Computed values

Calculations on Ba2InSbSe5 in No. 36 with DFT (PBE) yield a D_calc of 5.39 g/cm^3, a signed distance to the hull of all other phases (positive above) of -8 meV atom⁻¹ and a cohesion energy of 3.63 eV/atom. When Ba2InSbSe5 (orthorhombic) is measured, the density is 5.65 g/cm³ (153 K, calculated from X-ray cell).
Calculations on NaLuTe2 in No. 227 with DFT (PBE) yield a mean atomic volume of 30.9 A^3/atom.